{"compound": "Na₂H₂SbBr", "space_group": "Pm", "method": "DFT (PBE)", "average of the 5 shortest interatomic distances from the Br site [Å]": 3.088}